Computed values

With PET-OMat-S (machine-learned potential), we obtain for the hafnium titanium molybdenum nitride HfTi2Mo2N5 (R-3m, #166) a lowest Γ-point phonon frequency excluding acoustic modes (imaginary reported as negative) of 65.10 cm^-1.